crystal & symmetry & case & functional & remark & shortest center-to-vertex distance in the Nb coordination polyhedron [angstrom] & maximum first-shell Nb–neighbour separation r_max [angstrom] \\
\hline
CuNbO3 & P2_1/c & +1.6% (100) biaxial strain & r²SCAN & doubtful: two programs disagree under PBEsol & 1.881 & 2.229 \\
Ta8NbV5 & Pm & - & r²SCAN & - & 2.726 & 2.847 \\
ordered Ta0.25Nb0.75AsSe & C2 & - & r²SCAN & - & 2.679 & 2.991 \\
Nb2InO6 & C2/m & - & r²SCAN & - & 1.852 & 2.256 \\
Nb4Co3Ni3Cu2 & Pm & - & r²SCAN & - & 2.702 & 2.967 \\
NbMoAs4 & P2/m & - & r²SCAN & - & 2.638 & 3.376 \\